Simulation summary

Compound, Space group, System, Functional, Mean atomic volume [Å3/atom]
YScN2, C2/m, +3% biaxial strain in the (001) plane, PET-MAD-S 1.6+D3(BJ) (machine-learned potential), 14
In4AlAs5, I-4m2, -0.8% uniaxial strain along [100], PBE+D3, 28